Crystal; Symmetry; Case; Functional; Result
cubic Ni3Si; Pm-3m; -; PBEsol+DMFT; "largest lasting moment of a d shell in the paramagnet 0.074 μB; largest instantaneous moment of a d shell 1.002 μB"
cubic MgRh2In; Fm-3m; Rh-site Ag, site fraction 1/16; PBEsol+DMFT; "largest lasting moment of a d shell in the paramagnet 0.043 μB; largest instantaneous moment of a d shell 1.083 μB"
orthorhombic VCoNi3Si7; Amm2; -; PBEsol+DMFT; "largest lasting moment of a d shell in the paramagnet 0.483 μB; largest instantaneous moment of a d shell 1.982 μB"
orthorhombic ScFeIn5; Pmmm; Fe-site Ru, site fraction 1/4; PBEsol+DMFT; "largest lasting moment of a d shell in the paramagnet 1.485 μB; largest instantaneous moment of a d shell 2.135 μB"
orthorhombic NiCo3Ru; Cmcm; -; PBEsol+DMFT; "largest lasting moment of a d shell in the paramagnet 0.784 μB; largest instantaneous moment of a d shell 1.615 μB; mass enhancement of the quasiparticles 1.973"
L12 VPd3; -; -; PBEsol+DMFT; "largest lasting moment of a d shell in the paramagnet 1.629 μB; largest instantaneous moment of a d shell 2.385 μB"
tetragonal Sc3CoIn2; P4/mmm; (110) facet, 6.7 Å slab; PBEsol+DMFT; "largest lasting moment of a d shell in the paramagnet 0.663 μB; largest instantaneous moment of a d shell 1.547 μB; mass enhancement of the quasiparticles 1.209"
tetragonal TiNbCo5Al; P4/mmm; -; PBEsol+DMFT; "largest lasting moment of a d shell in the paramagnet 0.417 μB; largest instantaneous moment of a d shell 1.736 μB"